First-principles data

1. Ta(CH3O)4(NH2)* decomposition to Ta(CH3O)3(NH2)* and CH3O* over the N-terminated (10-11) facet of epsilon-TaN: rev-vdW-DF2 (remark: this method missed its lab check; a bond is so stretched that an adsorbate may be little more than its pieces) activation energy from the adsorbed reactant 0.06 eV
2. intermediate in the aqueous oxidation of the Si-Ge bond of SiH3-GeH3 (a cluster model of SiGe) by H2O2 with F⁻, 3 further explicit waters, etchant at 1 mol/L, its parts already together, multistep oxidation; at this point: adduct: ωB97M-V/SMD//B3LYP-D4 Wiberg bond order between the central Si and the leaving Ge 0.77, IAO partial charge of the central Si 0.67 e, partial charge on the leaving germanium from intrinsic atomic orbital analysis 0.02 e, Wiberg bond order of the new Si–O bond 0.36
3. In-Ga-O in the amorphous phase (In:Ga at. ratio 1:5), Ga atom (bonded to 4 O at 1.82 to 1.91 Å), quenched sample no. 5, free of defects: r2SCAN with semicore states (remark: such values missed their lab check; a learned potential made the glass) C_Q (e²qQ/h) of ⁷¹Ga 17.7 MHz
4. pristine (111) facet of Au, ordered monolayer of the alkyne C14H26 (R-C≡CH → RCC* + ½ H2, R = dodecyl), 2-molecule cell, 3.92 molecules/nm²: rev-vdW-DF2 (remark: this kind of calculation missed its lab check; without the herringbone reconstruction) molecular layer thickness, taken as the vertical distance from the uncoated surface's top atom to the layer's top atom, H not counted 12.5 Å